Sn4GeSi7 [Cm] was studied in r²SCAN, where its a-axis length equals 18.04 angstrom, its lattice parameter b equals 4.108 angstrom, its length of lattice vector c equals 8.291 angstrom, its mass density equals 4.139 g cm⁻³, its mean distance to the closest neighbouring atom equals 2.461 angstrom and its cell angle beta (conventional cell) equals 103.7 deg.
Within GGA-PBEsol, orthorhombic ordered Sn$_{0.5}$Si$_{1.5}$GeC [Amm2] (under 6 GPa) is found to have an a-axis length of 3.744 angstrom, a lattice parameter b of 6.265 angstrom, a length of lattice vector c of 10.55 angstrom, a mass density of 4.994 g cm⁻³, a mean distance to the closest neighbouring atom of 2.038 angstrom and a minimum first-shell distance around Si of 1.863 angstrom.